monoclinic HfO2 (space group P21/c), Sr–H defect pair (Sr_Hf–H_i), net spin moment: 0 μB for charge +1, 1 μB for charge 0 by r2SCAN (remark: one charge is never the lowest (negative U); the host also self-traps holes; such energies were too low in their lab check) => E_opt (vertical), hole photoionization to the valence band from charge +1 3.94 eV
gaseous MoCp2Cl2⁻, doublet, in loosely held pieces, anion of: dichlorobis(cyclopentadienyl)molybdenum by PBE0-D3(BJ)//ωB97X-D3(BJ) => E_el(quartet) − E_el(doublet) 0.26 eV
amorphous Al2O3 surface bearing 7.2 OH groups per nm², reaction O-H* + Hf(MeCp)2Me2 → O-Hf(MeCp)2Me* + CH4 (Hf(MeCp)2Me2 = dimethylbis(methylcyclopentadienyl)hafnium), supercell area of 2.22 nm² by ωB97M-V//r2SCAN+rVV10 (remark: not checked against measurements; one patch of a glass that a learned potential made; the slab has a lower form) => adsorbed-product state energy with respect to the isolated reactants -2.90 eV, E(separated products) − E(separated reactants) -2.63 eV, reaction energy for desorption of the gaseous product 0.27 eV
non-crystalline In-Ga oxide of metal composition In:Ga = 1:1, Ga atom (neighbours O at 1.86, 1.87, 1.88 and 1.94 Å; nearest metal Ga at 2.81 Å; 1.96 Å from the defect) at an O vacancy (charge +1; the missing O was bonded to 1 In and 2 Ga; nearest metals Ga at 1.9 Å, Ga at 2.0 Å, In at 2.5 Å, In at 2.9 Å and Ga at 3.2 Å) by HSE06 on r2SCAN geometries (remark: a learned potential made the glass; it may ionize in a larger cell; this form is never the stable one in HSE06) => s-orbital spin population in the atom's PAW sphere 0.013 electrons, on-site p spin magnetisation within the PAW radius 0.028 electrons, n_d↑ − n_d↓ in the atom's PAW sphere 0.014 electrons
reaction Si2H6* → 2 SiH3* on Si-terminated CoSi2(111) precovered with 1.8 PF3 per nm², A = 1.12 nm² by rev-vdW-DF2 (remark: not checked against measurements) => reaction energy relative to isolated adsorbed species, without coadsorbate interactions -1.34 eV
sp²-bonded amorphous BN, one NH3 molecule, at one cell's bottleneck, in a ring of 7 B and 7 N atoms, centred 1.29 Å from the nearest atom of the undisturbed glass, closest contact N to B 1.45 Å by r2SCAN+rVV10 (remark: not checked against measurements; the glass is a bond-switching model; bonds of the glass change; for the intact gas, which may also react with the glass; a lower path may be missing) => percolation barrier for permeation through the glass, measured from the free gas 2.99 eV, diffusion activation energy E_D (maximum along the most favourable pathway through the glass, measured from the most stable site) 4.43 eV, permeation-barrier zero-point correction ΔE_ZPE 0.18 eV
(101) face of alpha-cristobalite SiO2 carrying 4.9 hydroxyls per square nanometre as single silanols, O atom (in C4H11O2Si; bonded to C and Si; accepting an H bond from O) of the adsorbed product of the step O-Si(nPr)(OMe)2* + H2O → O-Si(nPr)(OH)(OMe)* + MeOH (earlier: Si(nPr)(OMe)3 binds at O-H and loses OMe as MeOH), coverage 0.61 × 10¹⁴ cm⁻² by PBEsol ΔSCF on r2SCAN+rVV10 geometries (remark: not checked against measurements; the product may have lower forms) => core-level O 1s binding-energy shift (relative to O bonded to C and Si in gaseous Si(nPr)(OMe)3) 0.22 eV
wurtzite GaN (space group P63mc), Hf on Ga's site, with the pure elements as reservoirs by r2SCAN with HSE06 band edges (remark: not checked against measurements) => E_form (E_F at midgap) -2.16 eV, defect charge state q (E_F at midgap) 1 e
*SiBr2Cl → *SiBr2 + *Cl on t-MoSi2(112) (tetragonal phase, Si-terminated) by r2SCAN+rVV10//rev-vdW-DF2 (remark: the same calculation in rev-vdW-DF2 missed its lab check; the saddle has no imaginary mode on a rigid slab) => intrinsic activation energy of the surface step, from the adsorbed reactant 0.28 eV
Al(Me-amd)I adsorbed on Al/Rh-terminated RhAl(110), Me-amd: N,N'-dimethylacetamidinate by RPBE//rev-vdW-DF2 (remark: the same calculation in rev-vdW-DF2 missed its lab check; a pose with a barely broken bond is lower; some starts fell apart, so it may be short-lived) => formation energy with Al(s), CH4(g), NH3(g), HI(g) and H2(g) as reference species 2.05 eV
clean (110) facet of W, tetrakis(tert-butoxo)hafnium adsorbed on a full inhibitor layer of butanethiol (bound by BuSH → C4H9* + S* + ½ H2; 2.7 per nm²), 1.48 nm² supercell, gas pressure 10 Pa by transition-state theory on rev-vdW-DF2//r2SCAN+rVV10 (remark: not checked against measurements; the inhibitors move aside, over an unknown barrier; with estimated vibrations) => log10(equilibrium coverage) of the molecularly adsorbed species at 250 °C, as a fraction of sites and with reactions neglected -10.2
wurtzite AlN with La on 8.33% of the cation sites, with the dopants confined to every second basal plane, stress-free, Al44La4N48 cell, uniform polarization reversal through the layered hexagonal structure by PBEsol (remark: not checked against measurements) => activation barrier for ferroelectric switching 272.9 meV per formula unit, ΔE(reversed − initial), same dopant site occupancy 0.0 meV per formula unit, P_s along c (ΔP/2) 127.4 μC/cm2
Pb2ZrTiO6 (space group R3m), S incorporated on the O sublattice (SO), Wyckoff 9b, coordination shell 1 × Ti and 1 × Zr, mean distance 2.05 Å by r2SCAN with HSE06 band edges (remark: an unsure finite-size correction) => ZPL position for electron capture by a center of charge +6 2.48 eV, Franck–Condon shift for electron capture at charge +6 0.58 eV, mean phonon energy ħω for electron capture at q = +6 60 meV, lower bound on the HR factor for electron capture at charge +6 9.6, classical electron capture barrier ΔE_b (initial charge +6) 1.57 eV, full width at half maximum of the emission band at 300 K for electron capture at charge +6 0.48 eV
diamond cubic Si, Cr at a substitutional site (CrSi) by HSE06 (remark: this charge state isn't settled) => nearest-neighbor Cr-Si distance (charge state +1) 2.48 angstrom, off-center distance of the Cr dopant, charge state +1 0.27 angstrom, nearest-neighbor Cr-Si distance (charge state 0) 2.42 angstrom, off-center distance of the Cr dopant, charge state 0 0.14 angstrom, nearest-neighbor Cr-Si distance (charge state -1) 2.40 angstrom, off-center distance of the Cr dopant, charge state -1 0.09 angstrom
otherwise H-passivated Si(001)-2×1 surface, reaction B2H6(g) → BH3* + BH3(g) (dissociative adsorption; one BH3 stays on the Si atom) at the two atoms of one dimer (bare Si and bare Sb), surface supercell of 2.36 nm² by rev-vdW-DF2//r2SCAN+rVV10 (remark: r2SCAN+rVV10 missed its lab check on barriers; no saddle was found; other bonds change too; the surface rearranged as it relaxed) => reaction barrier referenced to the starting point of the path 1.28 eV, overall activation energy, largest rise from any state to a later one, with desorption included 1.28 eV
additional gallium atom in an amorphous SiBCN matrix containing 8% hydrogen, q = +1, mean over supercells by r2SCAN (remark: the glass is a bond-switching model; the guest binds to a flaw of the glass in some cells) => Bader charge of Ga at the start of migration 0.99 e, net spin moment at the start of migration 0 Bohr magnetons, NN distance of Ga (initial state, IS, of the migration path) 1.96 angstrom, distortion energy of the amorphous matrix in the initial state of migration 1.74 eV
In-Ga-Zn oxide (amorphous, 5:1:6 metal atomic ratio), In atom (bonded to 4 O and 1 H; to 4 O without the defect; 2.02 Å from the defect) at an O vacancy holding one H (charge +1; as H on metal; the missing O was bonded to 2 In and 2 Zn; nearest metals Zn at 1.9 Å, In at 2.0 Å, In at 2.2 Å, Zn at 2.4 Å and Zn at 3.0 Å) by r2SCAN (remark: such values missed their lab check, which had only other elements; a learned potential made the glass) => ¹¹⁵In quadrupolar coupling constant C_Q 206 MHz, asymmetry η_Q of the quadrupole coupling tensor 0.26
amorphous InGaZnO4 of low density (4.75 g/cm³), In atom (bonded to 5 O at 2.04 to 2.29 Å), defect-free, quenched sample 7 by HSE06 on r2SCAN geometries (remark: such values missed their lab check, which had only other elements; a learned potential made the glass; the sign means little, as η is near 1) => ¹¹⁵In quadrupolar coupling constant C_Q 169 MHz
monoclinic ZrO2, Co incorporated on the Zr sublattice (CoZr), net spin moment: 5 μB for charge +2, 4 μB for charge +1 by r2SCAN (remark: the same atoms are lower as another defect; the spin is unsure; one charge would lose its carrier to a band) => mass-weighted structural difference ΔQ = (Σ m_i ΔR_i²)^½ between charge states +2 and +1 2.02 amu^½ Å, ΔR_max between charge states +2 and +1 0.15 angstrom
isolated system of one neutral cobalt atom and one neutral lutetium atom, different orbitals for different spins, lowest state found by scalar-relativistic r2SCAN => N↑ − N↓ at 1.6 Å separation 0.00, N↑ − N↓ at 1.8 Å separation 0.00, N↑ − N↓ at 2 Å separation 2
Si-N cleavage reaction in the SiN_x wet etch by aqueous H3PO4 (model cluster Si(NH2)2F-NHSiH3), explicit solvation by 3 further H2O, 1 mol dm⁻³ etchant, by an associative mechanism by r2SCAN-D4/SMD//B3LYP-D4 (remark: this method missed its lab check) => Gibbs free energy of association of the separated reactants into the reactant complex at 25 °C -1.2 kJ mol⁻¹, first transition-state free energy referenced to the reactants at infinite separation (silicon–oxygen bond formation, 25 °C) 5.3 kJ mol⁻¹, G_rel of the 1st intermediate (adduct, T = 25 °C, referenced to separated reactants) -41.8 kJ mol⁻¹, G_rel of the 2nd TS (2 H transfers, T = 25 °C, zero at isolated reactants) -33.1 kJ mol⁻¹, relative free energy at 25 °C of the adduct formed as the second intermediate, with the sum of the isolated reactants set to zero -63.7 kJ mol⁻¹, free-energy change at 25 °C on going from the isolated reactants to the third transition state (formation of the Si-O bond) -37.3 kJ mol⁻¹
gas-phase ion-pair formation e⁻ + BMeCl → BCl⁻ + CH3⁺ + e⁻ by ωB97M-V//ωB97X-D3(BJ) (remark: not checked against measurements) => thermodynamic threshold energy at 0 K 12.57 eV
Ag substituting for Al at the Σ5 (210)[001] symmetric tilt grain boundary in L12 Al3Sc, substituting for Al 1.9 Å from the boundary plane, one solute atom per 1.12 nm² by r2SCAN (remark: not checked against measurements) => E_seg relative to a substitutional site in bulk Al3Sc (negative if bound) -0.27 eV
C (space group Fd-3m), boron replacing carbon at the Shockley partial of 30° character, Burgers vector 1/6⟨112⟩, line along ⟨110⟩, glide plane (111), core structure: glide set, with its core atoms paired along the line, one defect per 10.1 Å of line by r2SCAN (remark: this method missed its lab check in Si) => E_b to the dislocation (q = -1, E_b > 0 attractive) 0.54 eV